Formula  Symmetry  Case  Functional  Surface formation energy [J/m2]
B20 CoGe  P213  (001) surface, 9.2 Å film  SevenNet-0 (machine-learned potential)  0.95